Calculations on Ta substituting for Ca in CaYS2 (space group R-3m) (1 in 7) with r2SCAN+rVV10 (remark: doubtful: it includes the strain energy of another functional's geometry) yield a ΔE_sub of 4.6 eV.
With rMS-RPBEl, we obtain for aluminum incorporated on the silicon sublattice in AgPt5Si (space group No. 123) (1 out of 4) (remark: doubtful: it includes the strain energy of another functional's geometry) a ΔE_sub of 0.4 eV.
Calculations on selenium incorporated on the bromine sublattice in PtRb2Br2I4 (space group No. 139) (1 out of 8) with r2SCAN yield a ΔE_sub of 1.8 eV.
With MACE-MPA-0 (machine-learned potential), we obtain for manganese incorporated on the nickel sublattice in NiTi4C2 (space group No. 63) (1 out of 6) a ΔE_sub of 0.6 eV.
Calculations on gold incorporated on the platinum sublattice in PtNb2Si2 (space group No. 12) (1 out of 6) with HSE06 yield a ΔE_sub of 2.0 eV.
With r2SCAN, we obtain for tungsten incorporated on the molybdenum sublattice in RuMoNb3 (space group No. 15) (1 out of 6) a ΔE_sub of 0.3 eV.
Calculations on carbon incorporated on the sulfur sublattice in Bi2La3S (space group No. 164) (1 out of 4) with SOGGA (remark: doubtful: it includes the strain energy of another functional's geometry) yield a ΔE_sub of 5.1 eV.
With r2SCAN, we obtain for niobium incorporated on the palladium sublattice in kotulskite (palladium monotelluride) (1 out of 16) a ΔE_sub of 0.5 eV.
Calculations on silver incorporated on the iridium sublattice in CoIrMnGe (space group No. 216) (1 out of 8) with r2SCAN yield a ΔE_sub of 2.1 eV.
With LDA, we obtain for tin incorporated on the arsenic sublattice in Y4AsSb3 (space group No. 65) (1 out of 4) (remark: doubtful: it includes the strain energy of another functional's geometry) a ΔE_sub of 2.0 eV.
With r2SCAN+D3(BJ)-ATM, we obtain for zinc incorporated on the magnesium sublattice in In8Mg (space group No. 139) (1 out of 4) a ΔE_sub of 0.6 eV.
With r2SCAN, we obtain for Sn substituting for In (site 1 of 3) in In6GaSb7 (space group C2/m) (1 in 18) a ΔE_sub of 0.2 eV.
With PET-OMat-S (machine-learned potential), we obtain for bismuth incorporated on the palladium sublattice in B2 InPd (1 out of 16) a ΔE_sub of 2.6 eV.
With MACE-MPA-0 (machine-learned potential), we obtain for manganese incorporated on the vanadium sublattice (site 4 of 5) in AuV12Si3 (space group No. 47) (1 out of 24) a ΔE_sub of 0.1 eV.
With r2SCAN, we obtain for zinc incorporated on the cadmium sublattice (site 4 of 6) in HgCd6Se7 (space group No. 160) (1 out of 18) a ΔE_sub of -0.1 eV.
With PBEsol, we obtain for sulfur incorporated on the oxygen sublattice (site 1 of 3) in keatite (silicon(IV) oxide) (1 out of 24) a ΔE_sub of 3.7 eV.
Calculations on lead incorporated on the tin sublattice in SnAu6Pd (space group No. 187) (1 out of 6) with r2SCAN yield a ΔE_sub of 0.4 eV.
Calculations on chlorine incorporated on the oxygen sublattice in Bi2Ca4O (space group No. 139) (1 out of 5) with r2SCAN (remark: doubtful) yield a ΔE_sub of 3.6 eV.
Calculations on bromine incorporated on the oxygen sublattice (1-fold site) in α-divanadium pentoxide (space group No. 59) (1 out of 20) with MS-B86bl (remark: doubtful: it includes the strain energy of another functional's geometry) yield a ΔE_sub of 1.6 eV.
Calculations on copper incorporated on the cobalt sublattice in Al4Ni3Co (space group No. 12) (1 out of 4) with HSE06 (remark: doubtful: it includes the strain energy of another functional's geometry) yield a ΔE_sub of 0.8 eV.
Calculations on selenium incorporated on the nitrogen sublattice (site 1 of 4) in TaSr2N3 (space group No. 15) (1 out of 12) with MACE-MPA-0 (machine-learned potential) yield a ΔE_sub of 0.7 eV.
With PBEsol, we obtain for niobium incorporated on the vanadium sublattice in MnMoWV (space group No. 216) (1 out of 8) a ΔE_sub of 0.3 eV.
With MACE-MPA-0 (machine-learned potential), we obtain for Ga substituting for B in NiB (space group C2/c) (1 in 16) a ΔE_sub of 1.7 eV.
With HSE06, we obtain for germanium incorporated on the gallium sublattice (site 1 of 3) in Ga3In3P5As (space group No. 6) (1 out of 6) (remark: doubtful: it includes the strain energy of another functional's geometry) a ΔE_sub of 1.7 eV.